Calculated properties

With HSE06 on r²SCAN geometries, we obtain for a Ga atom (neighbours O at 1.84, 1.85 and 1.87 Å; H at 1.65 Å; nearest metal Zn at 3.17 Å; 1.65 Å from the defect) at an O vacancy holding two H (charge +2; as one H on metal and a hydroxyl; the missing O was bonded to 1 In, 1 Ga and 2 Zn; nearest metals Ga at 1.8 Å, In at 2.1 Å, Zn at 2.4 Å, Zn at 2.5 Å and In at 3.5 Å) in amorphous InGaZnO4 (cooled at 270 K/ps) (remark: such values missed their lab check; a learned potential made the glass; the sign means little, as η is near 1) a C_Q(⁷¹Ga) of 10.7 MHz and an asymmetry ηQ of the quadrupole coupling tensor of 0.93.